HSE06 under pressure (with r2SCAN+rVV10's cells and pressures) run on RbTbO2 (R-3m) (remark: 4f levels left out) finished: derivative of the minimum direct HSE06 bandgap with respect to ln V = -0.07 eV
r2SCAN run on Ag2HgSnTeSe3 (Cm) finished: crystallographic density D_x = 6.33 g cm⁻³, formation energy with respect to competing phases = 12 meV per atom, cohesive energy E_c = 2.67 eV per atom, D(E_F) = 0.01 per eV per atom